DFT results

When BeAl$_2$Te$_2$Se$_2$ [P1, no. 1] is calculated with WC (remark: doubtful: it includes the strain energy of another functional's geometry), the mixing energy relative to BeAl$_2$Te$_4$ and BeAl$_2$Se$_4$ in the I-4 structure is 14.96 meV per atom.